DFT results

chalcopyrite BeSiP2, light: lamp, lifetime: 1, gap: HSE06, bands: semilocal by a photovoltaic cell's simulation (drift-diffusion, with HSE06's gap and AMSET on r2SCAN's bands) => cell efficiency under the lamp 0.325 %, open-circuit voltage under the lamp 0.60 V, short-circuit current per watt under the lamp 8 mA/W, fill factor under the lamp 72 %
orthorhombic Sc2 Se2 Te1 [Fddd], light: lamp, lifetime: 1, gap: HSE06, bands: semilocal by a photovoltaic cell's simulation (drift-diffusion, with HSE06's gap and AMSET on r2SCAN's bands) => cell efficiency under the lamp 0 %
tetragonal As1 F1 Sr1 Zn1 [P4/nmm] by a photovoltaic cell's simulation (drift-diffusion, with HSE06's gap and AMSET on r2SCAN's bands) => cell efficiency under the lamp 1.02 %, fill factor under the lamp 59 %, short-circuit current per watt under the lamp 52 mA/W, open-circuit voltage under the lamp 0.33 V
tetragonal Bi2 O6 Ra3 [I4/mmm] by a photovoltaic cell's simulation (drift-diffusion, with HSE06's gap and AMSET on r2SCAN's bands) => cell efficiency under the lamp 5.7 %, fill factor under the lamp 56 %, short-circuit current per watt under the lamp 393 mA/W, open-circuit voltage under the lamp 0.26 V
rhombohedral Ge1 Sc1 Se3 [R-3], light: lamp, lifetime: 1, gap: HSE06, bands: semilocal, electron mobility: 0.12 by a photovoltaic cell's simulation (drift-diffusion from r2SCAN and HSE06, with an input set by hand) (remark: with an input set by hand) => cell efficiency under the lamp 10.4 %, open-circuit voltage under the lamp 0.77 V, short-circuit current per watt under the lamp 190 mA/W, fill factor under the lamp 71 %
tetragonal Cd1 Mg1 Te4 Zn2 [I-42m] by a photovoltaic cell's simulation (drift-diffusion, with HSE06's gap and AMSET on r2SCAN's bands) => cell efficiency under the lamp 22.8 %, fill factor under the lamp 81 %, short-circuit current per watt under the lamp 281 mA/W, open-circuit voltage under the lamp 1.01 V
orthorhombic Be2 Cd1 Se3 [Fdd2] by a photovoltaic cell's simulation (drift-diffusion, with HSE06's gap and AMSET on r2SCAN's bands) => cell efficiency under the lamp 0 %
orthorhombic Cd1 Cs1 La1 Te3 [Cmcm] by a photovoltaic cell's simulation (drift-diffusion, with HSE06's gap and AMSET on r2SCAN's bands) => cell efficiency under the lamp 6.19 %, fill factor under the lamp 82 %, short-circuit current per watt under the lamp 61 mA/W, open-circuit voltage under the lamp 1.24 V
tetragonal As5 Br1 Ca8 [I-4] by a photovoltaic cell's simulation (drift-diffusion, with HSE06's gap and AMSET on r2SCAN's bands) => cell efficiency under the lamp 9.5 %, fill factor under the lamp 80 %, short-circuit current per watt under the lamp 115 mA/W, open-circuit voltage under the lamp 1.03 V
irarsite (IrAsS) [P213] by a photovoltaic cell's simulation (drift-diffusion, with HSE06's gap and AMSET on r2SCAN's bands) => cell efficiency under the lamp 1.31 %, fill factor under the lamp 83 %, short-circuit current per watt under the lamp 13 mA/W, open-circuit voltage under the lamp 1.21 V
tetragonal Be1 Mg1 P4 Si2 [I-4] by a photovoltaic cell's simulation (drift-diffusion, with HSE06's gap and AMSET on r2SCAN's bands) => cell efficiency under the lamp 8.9 %, fill factor under the lamp 74 %, short-circuit current per watt under the lamp 141 mA/W, open-circuit voltage under the lamp 0.86 V
rhombohedral In2 O6 Sn1 Zn1 [R3] by a photovoltaic cell's simulation (drift-diffusion, with HSE06's gap and AMSET on r2SCAN's bands) => cell efficiency under the lamp 0 %, fill factor under the lamp 56 %, short-circuit current per watt under the lamp 0 mA/W, open-circuit voltage under the lamp 1.61 V
ZnBe2Te3 [Cc], light: lamp, lifetime: 1, gap: HSE06, bands: semilocal, shift: -0.24 by a photovoltaic cell's simulation (drift-diffusion from r2SCAN and HSE06, with an input set by hand) (remark: with an input set by hand) => cell efficiency under the lamp 0.86 %, open-circuit voltage under the lamp 1.04 V, short-circuit current per watt under the lamp 11 mA/W, fill factor under the lamp 73 %
Ba3In2O6 [I4/mmm] by a photovoltaic cell's simulation (drift-diffusion, with HSE06's gap and AMSET on r2SCAN's bands) => cell efficiency under the lamp 0.88 %, fill factor under the lamp 80 %, short-circuit current per watt under the lamp 11 mA/W, open-circuit voltage under the lamp 0.99 V
wurtzite cadmium telluride [P63mc] by a photovoltaic cell's simulation (drift-diffusion, with HSE06's gap and AMSET on r2SCAN's bands) => cell efficiency under the lamp 14.85 %, fill factor under the lamp 69 %, short-circuit current per watt under the lamp 468 mA/W, open-circuit voltage under the lamp 0.46 V
tetragonal Ba3 Bi2 O6 [I4/mmm] by a photovoltaic cell's simulation (drift-diffusion, with HSE06's gap and AMSET on r2SCAN's bands) => cell efficiency under the lamp 1.5 %, fill factor under the lamp 38 %, short-circuit current per watt under the lamp 399 mA/W, open-circuit voltage under the lamp 0.10 V
tetragonal In2 S2 Te1 [I41md] by a photovoltaic cell's simulation (drift-diffusion, with HSE06's gap and AMSET on r2SCAN's bands) => cell efficiency under the lamp 6 %, fill factor under the lamp 77 %, short-circuit current per watt under the lamp 58 mA/W, open-circuit voltage under the lamp 1.35 V
Cd5TeSe4 [P3m1] by a photovoltaic cell's simulation (drift-diffusion, with HSE06's gap and AMSET on r2SCAN's bands) => cell efficiency under the lamp 0 %